DFT results

* copper (Fm-3m, #225), cleavage fracture on a (111) plane decorated with Pt_Cu substitutional defects, 4.52 Pt atoms/nm² (1 per 4 primitive surface cells), charge-neutral supercell, cleaved between atomic layers 2.06 Å apart: r2SCAN+rVV10 on r2SCAN geometries (remark: not checked against measurements) rigid ΔW_sep per Pt atom (doped minus pure crystal) -0.07 eV, ideal cleavage strength (rigid separation, estimated at the opening where the r2SCAN stress peaks) 24.2 GPa, relative change in cohesive strength vs. the pure crystal (estimated at the r2SCAN peak-stress separation) 0.8 %
* aluminum (Fm-3m, #225), cleavage fracture on a (111) plane decorated with Pt_Al substitutional defects, 3.63 Pt atoms/nm² (1 per 4 primitive surface cells), charge-neutral supercell, cleaved between atomic layers 2.30 Å apart: PBEsol on rescaled r2SCAN geometries (remark: not checked against measurements) rigid ΔW_sep per Pt atom (doped minus pure crystal) 0.30 eV, ideal cleavage strength (rigid separation, estimated at the opening where the r2SCAN stress peaks) 14.0 GPa, relative change in cohesive strength vs. the pure crystal (estimated at the r2SCAN peak-stress separation) 15.3 %